Calculated properties

Task: estimate the r2SCAN + defect scattering theory result for Nb_Au in gold (Au) (Fm-3m) (remark: its electronic state is unsure).
Answer: Δρ_0/c in the dilute limit 16.5 μΩ cm per at.%

Task: estimate the rev-vdW-DF2 on r2SCAN+rVV10 geometries result for one nitrogen atom on free-standing single-layer hexagonal BN containing a single boron vacancy (remark: barely checked against measurements).
Answer: E(host) + E(free atom) − E(host + atom) at the lowest-energy site 8.89 eV, energy relative to ½ N2 (at its deepest site) -3.77 eV and energy relative to an adatom on the pristine sheet (at its deepest site) -8.37 eV

Task: estimate the B2GP-PLYP-D3(BJ)//ωB97X-D3(BJ) result for gaseous GaMe2(NHMe) (name: dimethyl(methylamido)gallium) (remark: not checked against measurements; the ion is at best metastable).
Answer: adiabatic electron affinity EA_ad -0.33 eV and first VDE of the corresponding monoanion 0.45 eV

Q: What does transition-state theory on optB88-vdW//r2SCAN+rVV10 give for the reaction Hf(NMe2)4 → Hf(NMe2)3* + NMe2* (Hf(NMe2)4 = tetrakis(dimethylamido)hafnium) at a full inhibitor layer of acetylacetone (enol) (bound by Hacac → C5H7O2* + ½ H2; 2.7 per nm²), less one molecule per cell, on bare Co(0001) surface (surface cell area 1.47 nm², p = 10 Pa) (remark: not checked against measurements; an unconfirmed saddle; the inhibitors move aside, over an unknown barrier; with estimated vibrations)?
A: The log10 of the rate constant from the adsorbed state in s⁻¹ at 250 °C is 11.8.

Q: What does r2SCAN ΔSCF on r2SCAN+rVV10 geometries give for a C atom (in C10H24MoN3; bonded to N and 3 C; C-N 1.49 Å, C-C 1.53 to 1.54 Å) of the adsorbed product of the step O-H* + Mo(NtBu)2(NMe2)2 → O-Mo(NtBu)2(NMe2)* + HNMe2 on hydroxylated monoclinic HfO2(-111) surface (2.3 terminal OH/nm², 2.3 bridging OH/nm²) (at a coverage of 0.76/nm²) (remark: not checked against measurements; the product may have lower forms)?
A: The core-level C 1s binding-energy shift (relative to C bonded to N and 3 C in gaseous Mo(NtBu)2(NMe2)2) is -0.34 eV, the initial-state part of the C 1s shift (relative to C bonded to N and 3 C in gaseous Mo(NtBu)2(NMe2)2) is 0.61 eV and the final-state (screening) part of the C 1s shift (relative to C bonded to N and 3 C in gaseous Mo(NtBu)2(NMe2)2) is -0.95 eV.

Q: What does ωB97M-V//ωB97X-D3(BJ) give for the gas-phase dissociation AlH(nBu)⁻ → Al(nBu) + H⁻ (remark: not checked against measurements)?
A: The 0 K dissociation energy is 2.18 eV.

Q: What does r2SCAN+rVV10 give for tetragonal (P42/nmc) ZrO2 with Si on 12.5% of the cation sites, with the dopants filling adjacent cation planes in turn, normal to the polar phase's c axis (stress-free, Zr28Si4O64 cell)?
A: The cell volume normalized per cation site is 33.01 Å^3.

Q: What does RPBE give for Al_Ni substitution at the Σ3 (111)[1-10] STGB in CsCl-type NiAl (1.76 solutes per nm² of boundary) (remark: not checked against measurements)?
A: The segregation energy at the most favorable site relative to the corresponding bulk NiAl site, negative if segregating is -0.69 eV.

Task: estimate the scalar-relativistic LDA result for an isolated pair of neutral Be and Mg atoms (lowest electronic state found, spin-unrestricted) (remark: unlike r2SCAN's).
Answer: N↑ − N↓ at 2 Å separation 0.00

Task: estimate the scalar-relativistic r2SCAN result for an isolated pair of neutral F and V atoms (lowest electronic state found, spin-unrestricted) (remark: spin-contaminated, so the true ground state's may differ).
Answer: N↑ − N↓ at 0.5 Å separation 0.00

Q: What does r2SCAN give for Ti_i in cassiterite (tin(IV) oxide) (remark: the spin is unsure; a lower state may be missing)?
A: The number of unpaired electrons per defect of charge +4 is 0.0, the number of unpaired electrons per defect of charge +3 is 1 and the Ti local moment for q = +3 (PAW sphere) is 0.71 Bohr magnetons.

Q: What does HSE06 on r2SCAN geometries give for an H atom (of a hydroxyl; nearest O at 0.995 and 1.66 Å; its O has Ga at 1.84 Å (which has 5 O), Zn at 2.00 Å (5 O)) at interstitial H (charge -1; as a hydroxyl; nearest metals Zn at 2.3 Å, Ga at 2.5 Å, Zn at 2.8 Å, Ga at 2.9 Å and Ga at 3.2 Å) in amorphous InGaZnO4 (remark: such values missed their lab check, which had only other elements; a learned potential made the glass; it may ionize in a larger cell; metals trap two of the electrons, and in HSE06 such forms are almost never as stable as charge +1; includes a lasting rearrangement of the glass)?
A: The quadrupolar coupling C_Q(²H) is 0.208 MHz and the η (EFG) is 0.09.

Q: What does harmonic transition-state theory on rev-vdW-DF2 give for the dissociation of adsorbed H2O into adsorbed OH and H on the Al/Sc-terminated Al3Sc(111) surface (remark: this method missed its lab check on barriers)?
A: The log10(k_1/s⁻¹), forward step, T = 200 °C is 6.7, the log10(k_1/s⁻¹), forward step, T = 300 °C is 7.6, the log10(k_1/s⁻¹), forward step, T = 400 °C is 8.3, the base-10 logarithm of the per-site reverse rate constant in s⁻¹ at 300 °C and unit coverages is -2.2 and the log10 of the reactive sticking coefficient at 300 °C is -0.9.

Q: What does transition-state theory with Eckart tunneling on ωB97M-V//ωB97X-D3(BJ) give for the gas-phase reaction Si(OCH3)3(CH2CH2CH3) + SiH(OSiH3)3 → SiH(OCH3)2(CH2CH2CH3) + Si(OCH3)(OSiH3)3 (second reactant: a molecular model of a hydride; surface modeled: silica) (remark: not checked against measurements)?
A: The log10 of the bimolecular rate constant in cm³/(molecule·s) at 100 °C (high-pressure limit) is -28.6, the log10 of the bimolecular rate constant in cm³/(molecule·s) at 200 °C (high-pressure limit) is -26.2, the log10 of the bimolecular rate constant in cm³/(molecule·s) at 300 °C (high-pressure limit) is -24.6 and the log10 of the bimolecular rate constant in cm³/(molecule·s) at 400 °C (high-pressure limit) is -23.4.

Q: What does scalar-relativistic CCSD(T) give for the Ge + Rh system (two neutral atoms in free space) (ΔE = E_pair − ΣE_atom, lowest electronic state identified) (remark: not checked against measurements)?
A: The potential energy of interaction with the atoms 0.9 Å apart is 248.8 eV, the potential energy of interaction with the atoms 1 Å apart is 157.1 eV, the potential energy of interaction with the atoms 1.1 Å apart is 97.83 eV, the potential energy of interaction with the atoms 1.2 Å apart is 59.26 eV, the potential energy of interaction with the atoms 1.3 Å apart is 35.08 eV and the potential energy of interaction with the atoms 1.4 Å apart is 19.94 eV.

Task: estimate the harmonic transition-state theory on rev-vdW-DF2 result for the loss of one F atom from adsorbed CF2C(O)CHC(CF)O to the Cu(111) surface, leaving CC(O)CHC(CF2)O* and F* (remark: this method missed its lab check on barriers).
Answer: log10(k_1/s⁻¹), forward step, T = 200 °C 7.1, log10(k_1/s⁻¹), forward step, T = 300 °C 8.3, log10(k_1/s⁻¹), forward step, T = 400 °C 9.1 and base-10 logarithm of the per-site reverse rate constant in s⁻¹ at 300 °C and unit coverages 5.3

Q: What does rev-vdW-DF2 give for the NiSi(010) surface step SiI2(ad) → SiI(ad) + I(ad) (Ni/Si-terminated, cell edges b < a < c)?
A: The length of the breaking Si-I bond in the transition state is 3.06 Å, the modulus of the imaginary harmonic frequency of the transition structure on a rigid slab is 110 cm^-1, the net QTAIM charge on the adsorbate in the transition state is -0.31 e and the ZPE correction to E_a,fwd is -0.01 eV.

Q: What does harmonic transition-state theory on optB88-vdW//rev-vdW-DF2 give for the reaction Mo(CH2CHCH2)Cp(CO)2* → Mo(cyclo[CCHCHCHCH])(CH2CHCH2)(CO)2* + H* on Mo(110) precovered with 1.7 CH2CHCH2 per nm² (simulation cell of 1.75 nm² in the surface plane) (remark: the same calculation in rev-vdW-DF2 missed its lab check on clean surfaces' barriers; an adsorbed state may be short-lived; may be too fast, as any rise to the separated fragments isn't counted)?
A: The log10(k_1/s⁻¹), forward step, T = 200 °C is 1.4, the log10(k_1/s⁻¹), forward step, T = 300 °C is 3.3 and the log10(k_1/s⁻¹), forward step, T = 400 °C is 4.7.

Q: What does LDA give for Hf-substituted perovskite BaTiO3 (1 Hf on Ti sites per 8 formula units) (unstressed R3m cell, pseudocubic setting a ≤ b ≤ c, monodomain, constant strain, 0 K) (remark: the same calculation in r2SCAN+rVV10 missed its lab check; the cell is polar, so this may be a frozen ferroelectric's response)?
A: The lowest principal static dielectric constant is 40.3, the middle eigenvalue of the static dielectric tensor is 65.9 and the highest principal value of the static permittivity tensor is 65.9.

Task: estimate the r2SCAN result for an In atom (bonded to 6 O; 3.98 Å from the defect) at interstitial H (charge -1; as a hydroxyl; nearest metals Zn at 2.4 Å, Zn at 2.4 Å, Ga at 3.1 Å, In at 3.4 Å and Ga at 3.4 Å) in amorphous In-Ga-Zn oxide (In:Ga:Zn = 1:1:4) (remark: not checked against measurements; a learned potential made the glass; metals trap two of the electrons, and in HSE06 such forms are almost never as stable as charge +1; without the cell's charged background, about 0.2 eV higher per unit of positive charge; with the core hole its sign may differ).
Answer: initial-state In 1s core-level binding energy shift relative to the In average in the defect-free film -0.09 eV and initial-state In 1s core-level binding energy shift relative to the same atom in the defect-free structure -0.18 eV

Task: estimate the transition-state theory with Eckart tunneling on r2SCAN-D4//ωB97X-D3(BJ) result for the gas-phase oxidative addition of SiH2Cl2 to Rh(CH2CHCH2)(CO)2 to form RhH(CH2CHCH2)(SiHCl2)(CO)2 (remark: the same calculation in ωB97M-V missed its lab check on rates; part of the path wasn't followed, so the barrier may be higher; a lower saddle may exist; overstated, as the saddle lies below the reactants; may be far slower at low pressure).
Answer: log10 of the bimolecular rate constant in cm³/(molecule·s) at 100 °C (high-pressure limit) -15.6, log10 of the bimolecular rate constant in cm³/(molecule·s) at 200 °C (high-pressure limit) -15.6, log10 of the bimolecular rate constant in cm³/(molecule·s) at 300 °C (high-pressure limit) -15.6 and log10 of the bimolecular rate constant in cm³/(molecule·s) at 400 °C (high-pressure limit) -15.6

Q: What does r2SCAN give for an O atom (bonded to 1 In and 2 Ga; 3.92 Å from the defect) at an O vacancy holding two H (charge +2; as one H on metal and a hydroxyl; the missing O was bonded to 1 In, 1 Ga and 2 Zn; nearest metals Ga at 1.7 Å, Zn at 2.1 Å, Zn at 2.3 Å, In at 2.8 Å and Ga at 3.5 Å) in amorphous In-Ga-Zn oxide (In:Ga:Zn = 1:3:2) (remark: such values missed their lab check; a learned potential made the glass)?
A: The ¹⁷O quadrupolar coupling constant C_Q is 5.04 MHz and the η (EFG) is 0.53.

Task: estimate the LAK on r2SCAN geometries result for a Zn atom (neighbours O at 1.92, 1.96, 1.99 and 2.20 Å; H at 1.69 Å; nearest metal Zn at 2.73 Å; 1.69 Å from the defect) at interstitial H (charge -1; as H on metal; nearest metals Zn at 1.7 Å, In at 1.9 Å, In at 2.6 Å, Zn at 2.7 Å and In at 3.0 Å) in amorphous InGaZnO_x (In/Ga/Zn molar ratio 2/1/1) (remark: such values missed their lab check; a learned potential made the glass; usually not the lowest form at this charge).
Answer: QCC C_Q for Zn-67 17.5 MHz and η (EFG) 0.20

Q: What does PBEsol on rescaled r2SCAN geometries give for a free-standing 0.68 nm thick (110) film of WSi2 (I4/mmm) (3 atomic layers, with 5.6 Cl atoms/nm² adsorbed in an ordered layer on the top face, 300 K, current along [1-10]) (remark: not checked against measurements)?
A: The width-normalized ballistic conductance at ΔE_F = -0.2 eV is 3.41 G₀/nm, the width-normalized ballistic conductance at ΔE_F = -0.1 eV is 4.81 G₀/nm, the width-normalized ballistic conductance at ΔE_F = +0.1 eV is 4.77 G₀/nm and the width-normalized ballistic conductance at ΔE_F = +0.2 eV is 4.63 G₀/nm.

Task: estimate the optB88-vdW on rev-vdW-DF2 geometries result for an ordered monolayer of the thiol C10H5F17S (R-SH → RS* + H*, R = 1H,1H,2H,2H-perfluorodecyl, H* on a surface anion) on bare m-ZrO2(-111) surface (remark: not checked against measurements; a small difference, which magnifies errors; at one density or more, protons moved, so the layer isn't quite the equation's product).
Answer: reaction energy ΔE_r per molecule inserted into the monolayer (from 2.25 to 3.38 molecules/nm², negative if downhill) -2.1 eV

Task: estimate the r2SCAN result for an O atom (bonded to 2 In and 2 Zn; 2.19 Å from the defect) at interstitial H (charge +1; as a hydroxyl; nearest metals Zn at 2.4 Å, Zn at 2.4 Å, Zn at 2.4 Å, In at 2.5 Å and In at 2.7 Å) in amorphous In-Zn-O with In:Zn = 1:3 (remark: not checked against measurements; a learned potential made the glass; without the cell's charged background, about 0.2 eV higher per unit of positive charge; with the core hole its sign may differ).
Answer: initial-state O 1s core-level binding energy shift relative to the O average in the defect-free film 0.10 eV and initial-state O 1s core-level binding energy shift relative to the same atom in the defect-free structure 0.11 eV

Task: estimate the RPBE//rev-vdW-DF2 result for the reaction TiCpCl3* + SiH3* → TiCpCl2* + SiH3Cl* on Si-terminated C54-TiSi2(111) (remark: this method puts whole depositions too far uphill; a pose with a barely broken bond is lower).
Answer: reaction energy with each species adsorbed separately 0.32 eV

Q: What does r2SCAN give for Ti-substituted Pbca HfO2 (antipolar orthorhombic), Ti/(all cations) = 6.25% (film constrained in plane to the (111) net of the polar phase, biaxially strained by -3%, own lowest-energy orientation, alloy modeled by one Hf30Ti2O64 SQS) (remark: not checked against measurements)?
A: The energy difference from the polar Pca2_1 film, E − E_film(Pca2_1) is -28.0 meV per formula unit.

Task: estimate the r2SCAN-D4//PBE0-D3(BJ) result for the gas-phase reaction BeEt2 → BeEt + Et (remark: not checked against measurements).
Answer: bond dissociation enthalpy at 298 K 326.8 kJ mol⁻¹

Q: What does LDA give for polar orthorhombic (Pca21) Hf0.5Zr0.5O2 with Ti on 6.25% of the cation sites (σ = 0, Hf15Zr15Ti2O64 SQS (one configuration), monodomain, direction 1 = longest axis, direction 3 = +P defined from the fluorite structure) (remark: not checked against measurements)?
A: The piezo coefficient d33 is -2.9 pm/V, the piezo coefficient d31 is -2.2 pm/V, the piezo coefficient d32 is -2.4 pm/V, the piezo coefficient d15 is -3.0 pm/V, the piezo coefficient d24 is 9.0 pm/V and the clamped-film piezoelectric coefficient d33,f along c is -4.41 pm/V.

Task: estimate the r2SCAN result for Si on N's site in wurtzite GaN (P63mc) (charge 0, Cs but nearly C3v symmetry, local vibrational mode: the highest of 3, mainly a stretch of Ga-Si, in a phonon gap) (remark: its lab check passed, but had no case like this).
Answer: harmonic frequency 493 cm^-1 and ω_harm (defect ²⁸Si → ³⁰Si) 481 cm^-1

Q: What does r2SCAN+rVV10 give for a free-standing (111) film of 8 cation layers cut from polar orthorhombic (Pca21) Hf0.5Zr0.5O2 (polar axis c, Hf and Zr in alternate planes, with 4 × (O replaced by 2 F) on each face per 45 Å² cell) (remark: not checked against measurements; includes the effect of the field from its faces' net charge)?
A: The excess energy normalised to surface area, averaged over both sides, taking the crystal and free HF and H2O at 0 K as zero is -0.765 J/m², the formation energy relative to bulk monoclinic P21/c and gas-phase HF and H2O at 0 K is -96.7 meV per cation and the ΔE per O → 2 F exchange vs. the bare slab (HF in, H2O out, negative if favorable) is -1.786 eV.